DFT results

Formula  Space group  System  Functional  Remark  Result
alpha-quartz GeO2  P3121  F on O's site next to a vacancy of O, charge +1, atom: Ge with 3 O at 1.74 to 2.04 Å and 1 Ge at 2.48 Å, part of the defect  r2SCAN ΔSCF  such values missed their lab check  Ge 2p core-level shift (CLS) referenced to the ideal bulk crystal 0.92 eV; initial-state Ge 2p binding-energy shift with respect to the pristine crystal 1.37 eV; ΔEB(Ge 2p) due to final-state effects (vs. the pristine host) -0.45 eV
SiO2/relaxed Si0.25Ge0.75(001)  -  Ge atom (bonded to 2 Si at 2.42 to 2.48 Å and 1 Ge at 2.51 Å; 0.0 Å from the defect's centre; 0.9 Å into the Si0.25Ge0.75 from the interface) at a Ge dangling bond (backed by two Si and one Ge) (charge -1; 0.9 Å into the Si0.25Ge0.75 from the interface) in a stack  HSE06 ΔSCF  atoms' shifts narrowly missed their lab check; one small model of the interface; the alloy is an ordered stand-in  Ge 2p core-level shift relative to the mean binding energy inside defect-free Si0.25Ge0.75 -1.44 eV
(001)Ge/GeO2 structure  -  Ge atom (bonded to 1 O at 1.80 Å and 3 Ge at 2.42 to 2.44 Å; 1.7 Å into the Ge from the interface) in a stack  PBEsol ΔSCF on HSE06 geometries  atoms' shifts narrowly missed their lab check; one small model of the interface  Ge 2p binding energy shift relative to the average inside the Ge layer 0.41 eV; initial-state contribution to the Ge 2p core-level shift relative to the mean line inside the Ge 0.07 eV; final-state contribution to the Ge 2p core-level shift relative to the mean line inside the germanium 0.34 eV
pseudomorphic Si0.5Ge0.5/Si(001)  -  Ge atom (bonded to 2 Si at 2.40 Å and 1 Ge at 2.58 Å; 2.1 Å from the defect's centre; 2.1 Å into the Si0.5Ge0.5 from the interface) at a Ge vacancy (charge 0; 0.7 Å into the Si0.5Ge0.5 from the interface) in a stack  HSE06 ΔSCF  atoms' shifts narrowly missed their lab check; one small model of the interface; includes a wider rearrangement of the stack; atoms move off their sites  Ge 2p core-level shift (CLS) referenced to the same atom in the defect-free cell -0.04 eV